DFT results

[GGA-PBE] Cu7S8 (space group R-3m): volume per atom = 17 Å3/atom
[DD-r2SCANH with spin-orbit coupling] Li2Mg2W2O9 (space group P-3c1): calculated band gap = 5.7 eV
[GGA-PBE] tetragonal YB3 (space group P4/mbm): volume per atom = 12 Å3/atom
[r2SCAN+rVV10] trigonal PbPt2Te3 (space group P-3m1): volume per atom = 26 Å3/atom
[r²SCAN] orthorhombic MgFe2As (space group Cmcm): mass per unit volume = 5.63 g/cm^3, cohesive energy = 3.68 eV per atom, total density of states (TDOS) at EF = 0.323 per eV per atom
[GGA-PBE] BaLaScO4 (space group P4/nmm): net magnetic moment μ = 0.0 μ_B/atom
[r2SCAN+U] Li2VIO7 (space group P-1): incompressibility = 46 GPa
[r²SCAN] tetragonal MgBeO2 (space group I-42d): heat of formation = -2.8 eV per atom
[r²SCAN] orthorhombic GdMg4Tl3 (space group Amm2): heat of formation = -0.1 eV per atom
[r²SCAN] orthorhombic ThMnAl2 (space group Cmcm): volume per atom = 21 Å3/atom
[r2SCAN+rVV10] tetragonal YOs2Si2 (space group I4/mmm): net magnetic moment μ = 0.0 μ_B/atom
[r²SCAN] LiMoF4 (space group C2/m): max. atomic moment = 1.11 Bohr magnetons, magnetization = 0.00 T, energy change from FM to the most stable non-FM ordering = -157 meV per magnetic atom